{"formula": "Zr₂TiGeO₈", "sg": "C222", "case": "Hf_Ti center, 1-in-4 replacement", "xc": "BEEF-vdW", "remark": "doubtful: it includes the strain energy of another functional's geometry", "substitution energy E_sub [eV]": -1.61}
{"formula": "FeGeO₃ clinopyroxene", "case": "(001) facet, slab thickness = 10.0 Å", "xc": "DFT-r2SCAN", "E_surf [J m⁻²]": 1.17}
{"formula": "Ca2SnS3O", "sg": "Pmc21", "xc": "GAM", "directionally averaged hole effective mass (harmonic mean) [m0]": 0.861}
{"formula": "RhTeBr", "sg": "P2₁/m", "case": "two-dimensional structure, 4L", "xc": "HSE06+D3", "average nearest-neighbour interatomic distance [Å]": 2.549, "vertical distance between the top and bottom atoms [Å]": 27.09, "mean layer spacing [Å]": 7.386}
{"formula": "InBi₄Te₇", "sg": "P-3m1", "xc": "HSE06+D3(BJ)", "elastic stiffness c33 [GPa]": 62.11, "elastic stiffness c44 [GPa]": 38.44, "ν (Hill average)": 0.299}
{"formula": "TaNbW₂Co₁₂", "sg": "P3m1", "xc": "DFT (LDA)", "DOS near E_F (about ±0.4 eV) [states/eV per atom]": 0.951}
{"formula": "RhSn₂", "sg": "Fm-3m", "case": "(110) facet, slab thickness = 11.2 Å", "xc": "MACE-MPA-0 (machine-learned potential)", "E_surf [J m⁻²]": 0.79}
{"formula": "Sr₈AuAs₅", "sg": "I-4", "case": "neutral Au_As center (site 1 of 2), 28-atom simulation cell", "xc": "DSH", "remark": "doubtful: the moment doesn't fit the electron count, so bands are partly filled on this k-mesh", "computed maximum gap around the Fermi energy [eV]": 1.195, "computed E_LUMO − E_HOMO [eV]": 0.000, "net spin magnetisation per cell [μB]": 0.750, "maximum atom-resolved spin moment [μB]": 0.054}
{"formula": "NiIn3", "sg": "P42/mnm", "case": "(100) surface, 13.5 Å film", "xc": "vdW-DF-cx", "DOS near E_F (about ±0.2 eV) [states/eV per atom]": 0.539}
{"formula": "Hf₄Zr₃C₇", "sg": "Cm", "xc": "DFT-PBEsol", "DOS near E_F (about ±0.4 eV) [states/eV per atom]": 0.155}
{"formula": "TiNb4Ge3", "sg": "I4/mcm", "case": "(101) surface, 11.2 Å film", "xc": "vdW-DF3-opt2", "remark": "doubtful: it includes the strain energy of another functional's geometry", "E_surf [J m⁻²]": 2.11}
{"formula": "In4AlN2As3", "sg": "Cm", "case": "Si substituting for In (next to 4 As), 1 in 12", "xc": "DFT-PBEsol", "substitution energy E_sub [eV]": -0.36}
{"formula": "TaNb₉", "sg": "P4/mmm", "case": "(101) facet, slab thickness = 12.8 Å", "xc": "AM05", "electron work function [eV]": 3.17}
{"formula": "MgYCu", "sg": "Pbcm", "case": "In_Mg center, 1-in-8 replacement", "xc": "DFT-r2SCAN", "DOS near E_F (about ±0.4 eV) [states/eV per atom]": 0.632}
{"formula": "Ta4Nb4AsP7", "sg": "Cm", "xc": "r2SCAN+SOC", "DOS near E_F (about ±0.4 eV) [states/eV per atom]": 0.185}
{"formula": "MgTl₂CoF₆", "sg": "Fm-3m", "case": "Cu_Co center, 1-in-4 replacement", "xc": "DFT-PBEsol", "DOS near E_F (about ±0.4 eV) [states/eV per atom]": 0.389, "maximum atom-resolved spin moment [μB]": 2.712}